rhombohedral Ni3Mn3As4O16 (No. 155)
functional: r²SCAN+U
volume: 11.2 Å³/atom

triclinic Ca2Sr3Ba3Na2B6N12 (No. 2)
functional: HSE
volume: 15.9 Å³/atom

trigonal ordered Mg0.5Zn0.5Te (No. 156)
functional: optB86b-vdW
volume: 30.7 Å³/atom

tetragonal V19TiO20 (No. 79)
functional: r²SCAN+U
volume: 10.2 Å³/atom

TiTaC (R-3m)
functional: r²SCAN
volume: 13.5 Å³/atom

tetragonal CdHgSi2As4 (No. 82)
functional: r²SCAN
volume: 24.0 Å³/atom

Al4SbAs3 (P63mc)
functional: r²SCAN+rVV10
volume: 24.2 Å³/atom

rhombohedral TaY6O12 (No. 148)
functional: r²SCAN
volume: 13.5 Å³/atom